First-principles data

VMoMn4 [F-43m], Fe_Mn center, 1 out of 16 by HSE06 (remark: doubtful: it includes the strain energy of another functional's geometry) → substitution energy -0.12 eV
zinc-blende GaAs [F-43m], Te substituting for Ga, 1 in 27 by HSE06 (remark: doubtful: it includes the strain energy of another functional's geometry) → substitution energy 3.99 eV
BaTiO3 [P21/m], Cs_Ba center, 1 out of 6 by r2SCAN+D3(BJ)-ATM → substitution energy 5.04 eV
V6IrAl [Pm-3], Ru substituting for Ir, 1 in 4 by MS0 (remark: doubtful: it includes the strain energy of another functional's geometry) → substitution energy 1.06 eV
y-Y2Si2O7, Ta_Y center, 1 out of 8 by GGA-PBEsol → substitution energy 6.40 eV
Sc6PtSn2 [P31m], Ga_Sn center, 1 out of 12 by r2SCAN+SOC (remark: doubtful: it includes the strain energy of another functional's geometry) → substitution energy 0.42 eV
Y2IrIn [P4/mmm], Cd_In center, 1 out of 8 by r2SCAN+SOC (remark: doubtful: it includes the strain energy of another functional's geometry) → substitution energy 0.40 eV
Pd2Ge [P31m], Ni_Ge center (site 1 of 2), 1 out of 9 by GGA-PBEsol → substitution energy 2.60 eV
Ta7Mo [P2/m], W_Ta center (site 2 of 4), 1 out of 28 by r²SCAN → substitution energy -0.11 eV
H4MnAs3NS6 [R3], P substituting for N, 1 in 4 by LDA (remark: doubtful: it includes the strain energy of another functional's geometry) → substitution energy 3.15 eV
CrSnO2 [R-3m], N_O center, 1 out of 14 by r2SCAN+rVV10 (remark: doubtful: it includes the strain energy of another functional's geometry) → substitution energy 3.18 eV
ScRh3Si7 [R-3c], In_Si center (9-fold site), 1 out of 28 by GGA-PBEsol → substitution energy 1.22 eV
RhPd2Cu5 [Fmmm], Pt substituting for Rh, 1 in 4 by MACE-MPA-0 (machine-learned potential) → substitution energy -0.72 eV
Y3RhSi3 [P-1], Ag_Rh center, 1 out of 4 by r2SCAN+SOC (remark: doubtful: it includes the strain energy of another functional's geometry) → substitution energy 1.80 eV
RbK2Mn2F7 [I4/mmm], Fe_Mn center, 1 out of 4 by WC (remark: not the ground state; doubtful: it includes the strain energy of another functional's geometry) → substitution energy 1.37 eV
scheelite-type ScVO4 [I41/a], Nb_Sc center, 1 out of 8 by SCAN+rVV10 (remark: doubtful: it includes the strain energy of another functional's geometry) → substitution energy 2.64 eV
FeAl6Si2 [P-62m], Ge_Si center, 1 out of 6 by OFR2 (remark: doubtful: it includes the strain energy of another functional's geometry) → substitution energy -0.09 eV
MgHfBi [I4/mmm], Ti_Hf center, 1 out of 10 by mBEEF (remark: doubtful: it includes the strain energy of another functional's geometry) → substitution energy 0.04 eV
Pd2Te2SeS, B_Se center in a sheet, 1 out of 4 by optPBE-vdW (remark: doubtful: it includes the strain energy of another functional's geometry) → substitution energy 2.47 eV
fergusonite YNbO4, Na_Nb center, 1 out of 4 by HSE06 → substitution energy 12.73 eV
Sr2CuO2Cl2 [I4/mmm], Te_Cl center, 1 out of 10 by r2SCAN+SOC (remark: doubtful: it includes the strain energy of another functional's geometry) → substitution energy 3.86 eV
GeBiTe3 [P-31m], Se substituting for Te, 1 in 18 by N12 (remark: doubtful: it includes the strain energy of another functional's geometry) → substitution energy -0.25 eV
TiAlN2 [I-42d], Ga_Al center, 1 out of 8 by optB88-vdW (remark: doubtful: it includes the strain energy of another functional's geometry) → substitution energy 2.26 eV
InSiTe3 [P-31m], Al_Te center, 1 out of 18 by HSE06 (remark: doubtful: it includes the strain energy of another functional's geometry) → substitution energy 1.91 eV
LaPd4Ga [Cmmm], In substituting for Ga, 1 in 6 by HSE06 → substitution energy 0.50 eV
Ti2Sn [P63/mmc], Si substituting for Sn, 1 in 12 by HSE06 → substitution energy -0.66 eV
SrP3 [C2/m], As_P center (site 2 of 4), 1 out of 24 by LDA (remark: doubtful: it includes the strain energy of another functional's geometry) → substitution energy 0.33 eV
CuAlSSe [I212121], Ge_Al center, 1 out of 8 by GGA-PBEsol → substitution energy 2.36 eV
A15 Nb3Al, Bi_Nb center, 1 out of 24 by SevenNet-l3i5 (machine-learned potential) → substitution energy 1.01 eV
fluorite-type PtAl2 [Fm-3m], Ti_Pt center, 1 out of 8 by GGA-PBEsol → substitution energy 4.68 eV
Pd2Au3Cu [C2/m], Cd_Pd center (site 1 of 3), 1 out of 12 by HSE06 → substitution energy -0.79 eV
AuCuTeSe3 [P21/m], Sb substituting for Te, 1 in 4 by HSE06 (remark: doubtful: it includes the strain energy of another functional's geometry) → substitution energy 0.91 eV